Computed values

| Crystal | System | Functional | Remark | Stable charge with the Fermi level at the VBM of GaN [e] | Stable charge with the Fermi level at the CBM of GaN [e] |
|---|---|---|---|---|---|
| gallium vacancy in the vicinity of the interface between a pseudomorphic Al0.25Ga0.75N layer and GaN(0001) | 6.2 Å into the GaN from interface 1 (Ga-face (0001) GaN against Al0.25Ga0.75N), site bonded to 4 N | TASK | one site in one model; shallow levels aren't counted; the defect moves or rebonds away from this site; a broken-symmetry spin state | 3 | -3 |
| V_O near the SiO2/GaN interface on the polar faces of GaN | 2.5 Å into amorphous SiO2 from interface 1 (Ga face, (0001), of GaN) | HISS | one site in one model; shallow levels aren't counted; the defect moves or rebonds away from this site | 2 | 0.00 |